Calculated properties

Formula & Space group & Theory & E_form [eV atom⁻¹] \\
\hline
PtAgC & P-3 & DFT-r2SCAN & 0.15 \\